First-principles data

r2SCAN+rVV10 gives a C atom (in C2H5OSi; bonded to 2 H, O and C) of the adsorbed product of the step O-H* + (O)2Si(OEt)2* → (O)3Si(OEt)* + EtOH (earlier: Si(OEt)4 binds at O-H and loses OEt as EtOH, then the grafted group loses OEt as EtOH to another O-H) on amorphous SiO2 with 4.1 OH groups/nm² (at a coverage of 0.69/nm²) (remark: one small patch, and a learned potential made the glass; the surface is metastable, as it has a lower form; the product may have lower forms) a C-H bond distance of 1.09 angstrom, a C-O bond distance of 1.44 angstrom, a bond distance R(C–C) of 1.51 angstrom and a height above the topmost non-hydrogen atom of the adsorbate-free surface of 2.1 angstrom.

PBEsol (partly with r2SCAN force constants) + T-matrix and Boltzmann transport gives Sb on Ga's site in ZnInGaO4 in R3m (ordered model, neutral, 1e20 defects/cm³) (remark: the same calculation in r2SCAN missed its lab check; the real, disordered material conducts heat much less well) an average inverse relaxation time for phonon-defect scattering at 1.5 THz (mass term only) of 0.39 ns⁻¹.

DFT (r2SCAN) gives a Ga atom (bonded to 4 O; to 5 O without the defect; 3.93 Å from the defect) at an O vacancy (charge +2; the missing O was bonded to 2 In and 1 Ga; nearest metals Ga at 1.9 Å, In at 2.5 Å, In at 2.8 Å, In at 3.2 Å and In at 3.6 Å) in amorphous InGaO_x (In/Ga = 2/1) (remark: not checked against measurements; a learned potential made the glass; includes a lasting rearrangement of the glass; without the cell's charged background, about 0.2 eV higher per unit of positive charge; with the core hole its sign may differ) an initial-state chemical shift of the Ga 1s binding energy from its mean in the defect-free film of 0.10 eV and a change in the atom's initial-state Ga 1s binding energy on introducing the defect of 0.29 eV.

DFT (PBEsol) gives Ti-site W at an ⟨a⟩ edge dislocation of the prismatic slip system in titanium in P63/mmc (Burgers vector b = 1/3⟨11-20⟩, dislocation line ∥ [0001], glide plane (1-100), defect spacing along the line 9.2 Å) a bulk value of the shortest W bond length of 2.82 angstrom and a Löwdin partial charge of W in bulk material of -0.20 e.